Compound  Space group  Case  Theory  Remark  Result  experiment
aluminum nitride  -  biaxially strained by +1% in the (0001) plane  PBE+rVV10L  -  calculated largest spacing between adjacent energy levels near the Fermi level 3.975 eV; calculated energy gap between occupied and unoccupied states 3.975 eV  unstrained AlN (wurtzite, P63mc): band gap 6.2 eV (300 K, direct)
zinc-blende GaAs  F-43m  Ge substituting for Ga, 1 in 16  RPBE  -  calculated largest spacing between adjacent energy levels near the Fermi level 0.539 eV; calculated energy gap between occupied and unoccupied states 0.000 eV  undoped GaAs (cubic, F-43m): band gap 1.35 eV
TiS  -  (11-20) film, about 8 Å thick, with Se for the outermost S  r2SCAN meta-GGA  -  total magnetic moment per atom 0.37 μB per atom  -
Ba2PdO3  Immm, #71  neutral vacant oxygen site (next to 2 Pd), pure-element reservoirs, 30-atom supercell  r2SCAN meta-GGA  doubtful: it includes the strain energy of another functional's geometry  defect formation enthalpy ΔHf 3.30 eV  -